DFT results

crystal & symmetry & system & method & remark & result \\
\hline
aqueous Si-N bond scission in Si(NHSiH$_{3}$)$_{3}$-NH$_{2}$ (a cluster representing silicon nitride) by H$_{3}$PO$_{4}$ in the presence of H$_{3}$O⁺ & - & 3 further explicit waters, etchant at 1 mol/L, its parts already together, associative path & ωB97M-V/SMD//B3LYP-D4 & this method missed its lab check; the change with temperature is unreliable; ωB97M-V's Si-N barriers are far below those from measured etch rates & Gibbs free energy barrier at 160 °C (largest rise from the reactants or any preceding minimum) 30.1 kJ mol⁻¹; log10(k$_{Eyring}$/s⁻¹) per bond at 160 °C with 1 mol/L pre-associated etchant 9.3 \\
(101) surface of α-cristobalite SiO$_{2}$ with 4.9 Q³ silanols/nm² & - & band of the O-H stretch of hydrogen-bonded OH bonded to Si (the higher in wavenumber of 2 such; one mode per cell) at the reacting site after the step O-H* + Hf(OiPr)4 → O-Hf(OiPr)3* + iPrOH, 1.6 nm² cell & PBEsol & another conformer than in r2SCAN+rVV10; the product may have lower forms & average length of the bonds undergoing the stretching vibration 0.991 Å \\
amorphous In-Ga-O with In:Ga = 2:1 & - & In atom (with a share of the trapped electrons; neighbours O at 2.13, 2.16, 2.19, 2.35 and 2.37 Å; nearest metal In at 3.14 Å; 1.92 Å from the defect) at an O vacancy (charge 0; the missing O was bonded to 4 In; nearest metals In at 1.7 Å, In at 1.9 Å, In at 2.3 Å, In at 2.4 Å and Ga at 3.5 Å) & r2SCAN ΔSCF & not checked against measurements; a learned potential made the glass; it may ionize in a larger cell & In 3d binding energy relative to the average for indium in the defect-free film -0.45 eV \\
cubic boron nitride & F-43m, No. 216 & $\mathrm{V_{N}}$-$\mathrm{F_{N}}$ pair, in the lowest form on its migration path & HSE06 & the pair may not be bound; a rival form or path lies close; not checked against measurements & lowest principal elastic dipole moment at charge +3 and E$_{F}$ = E$_{v}$ (positive sign: defect expands the lattice) 8.6 eV; intermediate principal value of the force dipole tensor (elastic dipole, positive for dilation of the crystal) in the +3 charge state, E$_{F}$ at the valence band top 9.4 eV; maximum eigenvalue of the elastic dipole tensor P$_{ij}$ for q = +3 and E$_{F}$ = E$_{VBM}$ (positive = expansive) 10.0 eV \\
unpassivated clean GaAs(110) surface & - & reaction PH3(g) → PH2* + H* (dissociative adsorption; PH2 goes to the In atom and H to the As atom) at two bonded surface atoms (bare In and bare As), 1.35 nm² cell & ωB97M-V//r2SCAN+rVV10 & not checked against measurements & overall reaction energy, from the separated reactants to the product -0.51 eV \\
Ta$_{2}$O$_{5}$ (amorphous, 4.7 surface OH per nm²) & - & surface O atom (bonded to 2 Ta; accepting an H bond from N; 1.9 Å below the adsorbate-free surface's top heavy atom) beside reacted Hf(NMe2)4 (turned into C8H26HfN4 (with H2 from the slab, on O)), coverage 0.79 per nm² & r2SCAN ΔSCF on r2SCAN+rVV10 geometries & its lab check passed, but had no case like this; one small patch, and a learned potential made the glass; the surface is metastable, as it has a lower form; other products may be lower & O 1s binding energy (referenced to the vacuum level of the adsorbate-free surface, calibrated to one measured line) 535.02 eV; O 1s chemical shift referenced to the substrate's own O 1s line -0.21 eV; initial-state contribution to the substrate-referenced oxygen 1s binding-energy shift -0.21 eV; final-state term of ΔE$_{B}$(O 1s) relative to the substrate peak 0.00 eV \\
tetragonal hafnium(IV) silicate & I4$_{1}$/amd, No. 141 & $\mathrm{N_{O}}$ defect, in the growth that favours it most, with chemical potentials relative to the elements of -1.03 eV for N and -3.85 eV for O & r2SCAN with HSE06 band edges & an unsure finite-size correction; not checked against measurements & formation energy in the +5 charge state with the Fermi level at the valence band maximum -3.29 eV; formation energy in the +4 charge state with the Fermi level at the valence band maximum -2.96 eV \\
amorphous In-Ga-Zn oxide (In:Ga:Zn = 3:1:2) & - & O atom (bonded to 1 In, 1 Ga and 1 Zn; 2.73 Å from the defect) at an O vacancy (charge 0; the missing O was bonded to 3 In and 1 Ga; nearest metals In at 1.9 Å, In at 2.1 Å, In at 2.3 Å, Ga at 2.9 Å and Zn at 3.3 Å) & LAK on r2SCAN geometries & such values missed their lab check; a learned potential made the glass & C_Q(¹⁷O) 3.96 MHz \\
the aqueous cleavage of the Si-O bond of Si(OSiH3)3-OSiH3 (a cluster model of SiO2) by HF with HCl & - & 3 further explicit waters, etchant at 1 mol/L, its parts already together, associative path & LC-ωPBE-D3(BJ)/SMD//B3LYP-D4 & this method missed its lab check & Gibbs free energy of the reactant complex relative to the separated reactants at 25 °C 37.1 kJ mol⁻¹; relative Gibbs free energy of TS1 (Si-F bond forming and 2 H transfers, 25 °C, separated reactants set to zero) 72.3 kJ mol⁻¹; ΔG for forming the first intermediate, an adduct, from the separate reactants at 25 °C 73.0 kJ mol⁻¹; G$_{rel}$ of intermediate 2 (adduct, 25 °C, reference: reactants at infinite separation) 55.1 kJ mol⁻¹; ΔG‡ for Si-O bond cleavage via TS3 measured from the separated reactants at 25 °C 57.0 kJ mol⁻¹; G(product complex) − G(separated reactants) at 25 °C 32.8 kJ mol⁻¹ \\
2H-tungsten(IV) selenide & P6$_{3}$/mmc, No. 194 & $\mathrm{V_{Se}}$-$\mathrm{P_{Se}}$ pair, 2H polytype, at the measured lattice, charge -1, C1 symmetry, local vibrational mode: the 3rd highest of 3 & r²SCAN & may lie within the host's longitudinal optical band & fractional contribution of the defect's phosphorus atom to the kinetic energy of the mode 0.84; kinetic energy fraction of the mode localized on a W neighbor at 2.46 Å from the defect P 0.07; kinetic energy fraction of the mode localized on a W neighbor at 2.42 Å from the defect P 0.04; angle between the c axis and the displacement of the defect P atom 84 ° \\
reaction Ru(C6H6)(chd)* → Ru(chd)* + C6H6* on Al-terminated RuAl(100) precovered with 22.3 Ru per nm² & - & 1.61 nm² cell, chd: 1,3-cyclohexadiene & rev-vdW-DF2 & this method missed its lab check on clean surfaces' barriers; the saddle has no imaginary mode on a rigid slab; the program warned about an electronic state; the search may have missed a lower arrangement of the layer; an earlier saddle may be higher & apparent activation barrier, referenced to the gas-phase reactant -6.68 eV \\
acetic acid adsorbed on hydroxylated α-Al2O3(0001), with 5.1 terminal OH and 5.1 bridging OH per nm² & - & coverage 0.73 per nm², intact & HSE06-D3//r2SCAN+rVV10 & not checked against measurements; a bond of the surface opens & E$_{ads}$ (negative for stable adsorption) -1.41 eV \\
diamond-cubic germanium & Fd-3m, No. 227 & $\mathrm{Si_{Ge}}$-$\mathrm{P_{Ge}}$ pair, at the measured lattice, charge +1, C3v symmetry, local vibrational mode: the 3rd highest of 3, 2-fold degenerate & r²SCAN & - & harmonic vibrational wavenumber 325 cm^-1; harmonic frequency calculated in the 64-atom host supercell with one k-point 330 cm^-1; ω$_{harm}$ (defect ²⁸Si → ³⁰Si) 324 cm^-1 \\
cubic diamond (carbon) & - & $\mathrm{Be_{C}}$-$\mathrm{Al_{C}}$ pair, charge +1, spin 1, about C3v symmetry, nucleus: C with 4 C at 1.52 to 1.55 Å, 1.52 Å from the atom with the most spin, mean of 6 alike & r2SCAN on HSE06 geometries & - & spin-up minus spin-down electron count in the atom's Voronoi cell 0.019 electrons \\
Al4Sb3As & P-43m & In on Al's site, an ordered alloy & r2SCAN+rVV10 with HSE06 band edges & - & stable dopant charge state q (the only one) 0.00 e \\
V_Si near the HfO$_{2}$/Si(001) interface & - & 1.6 Å into the Si from interface 2, the lower (001) face of Si against HfO2, at a site bonded to 4 Si & r²SCAN & one site in one model; a nearby site is lower; a lower state of another sort isn't counted; the defect moves or rebonds away from this site; includes a wider rearrangement of the stack; not converged with the cell's size; the same calculation in HSE06 missed its lab check & disproportionation energy U_eff for 2 D^q → D^(q+1) + D^(q−1), q = +1 0.86 eV \\